Calculated properties

* Ga3NAsSb (space group Imm2), (100) slab, 5.6 Å thin film: DFT (LDA) (remark: doubtful: it includes the strain energy of another functional's geometry) surface energy 0.70 J/m2
* Ir8Ru (space group I4/mmm), (110) slab, 22.9 Å thin film: DFT-HSE06 (remark: doubtful: it includes the strain energy of another functional's geometry) surface energy 3.35 J/m2
* ZnCd4STe4 (space group Imm2), (100) slab, 4.4 Å thin film: vdW-DF3-opt1 (remark: doubtful: it includes the strain energy of another functional's geometry) surface energy 0.33 J/m2
* NiSrSi2 (space group R3m), (11-20) slab, 9.7 Å thin film: r2SCAN+rVV10 surface energy 1.07 J/m2
* Sn2Ni3 (space group R-3m), (10-11) slab, 13.2 Å thin film: DFT-r2SCAN surface energy 1.20 J/m2
* CoPtCu (space group P4mm), (110) surface, 7.6 Å film: SevenNet-0 (machine-learned potential) surface energy 1.84 J/m2
* AlNiRhY2 (space group Imm2), (100) slab, 4.1 Å thin film: PET-OMat-S (machine-learned potential) surface energy 1.21 J/m2
* MnCr2 (space group P-3m1), (0001) slab, 12.2 Å thin film: DFT-HSE06 (remark: doubtful: it includes the strain energy of another functional's geometry) surface energy 3.55 J/m2
* WTi4 (space group P21/m), (010) slab, 9.1 Å thin film: DFT-r2SCAN surface energy 2.13 J/m2
* PdRhScMg (space group F-43m), (110) slab, 4.5 Å thin film: r2SCAN+SOC surface energy 1.41 J/m2
* Ti2CaN3 (space group Immm), (010) slab, 6.2 Å thin film: DFT (LDA) (remark: doubtful: it includes the strain energy of another functional's geometry) surface energy 1.59 J/m2
* GaScMg (space group P-62m), (10-10) slab, 12.0 Å thin film: DFT-PBEsol surface energy 1.49 J/m2